Simulation summary

We ran DFT-LDA on TiIr2Ni in I-4m2 and found that its D(E) averaged from about 0.2 eV below to about 0.2 eV above E_F is 1.097 states/eV per atom and its mean magnitude of the group velocity on the Fermi surface is 2.338 10⁵ m/s.
We ran r2SCAN+rVV10 on VPt2S6 in P-3m1 and found that its D(E) averaged from about 0.2 eV below to about 0.2 eV above E_F is 0.270 states/eV per atom, its spin polarization near the Fermi level is 71.74 % and its maximum site-projected spin moment is 1.389 μB.